Computed values

Q: What does DFT-r2SCAN give for NiPd3Se4 (space group P42/m, #84) (remark: doubtful: the average over energy may be far from the value at the Fermi level itself, and can even change the other way)?
A: The DOS within ~0.4 eV of EF is 0.544 states/eV per atom.